DFT results

* Ge-III(1 0 0), 5.9-Å-thick slab passivated with hydrogen: optB88-vdW ionisation energy 5.3 eV
* HInO2 (space group P2_13), neutral In vacancy (V_In), 64 atoms per supercell: optB86b-vdW cell spin magnetic moment 3.001 μ_B, maximum atom-resolved spin moment 0.569 μ_B
* IrRh6Co7 (space group P3m1): DFT (PBEsol) E_form 0.1 eV/atom
* ScAuSnS4 (space group Imma): MACE-MPA-0+D3(BJ) (machine-learned potential) E_form -0.9 eV/atom
* MgCd2ZnSe4 (space group P3m1), Br-on-Se substitution (Br_Se) (next to 3 Mg and 1 Zn), site fraction 1/16: HLE17 theoretical largest energy gap near the Fermi level 1.652 eV, theoretical occupied-unoccupied gap 0.000 eV
* Pb8S4Se3Te (space group P-1), neutral Se-on-S antisite (Se_S) (site 2 of 2), 32 atoms per supercell, pure elements as reference: PET-OMat-S (machine-learned potential) ΔEf 0.0 eV
* Y4CSn2 (space group I4/mmm): DFT (PBEsol) E_form -0.8 eV/atom
* NiTeO4 (space group Imma), neutral O vacancy (V_O) (next to 1 Ni and 2 Te), 24 atoms per supercell: PBEsol+DMFT (remark: not the ground state) largest long-lived d-shell local moment in the paramagnetic state 1.868 μ_B, maximum instantaneous local moment of a d shell 1.909 μ_B